C$_{12}$H$_{32}$Br$_2$CuO$_{10}$ in P$\bar{1}$ | r2SCAN+rVV10 | net moment 0.0 μB per atom
Mn3B2 in P4/mbm | r2SCAN | net moment 1.1 μB per atom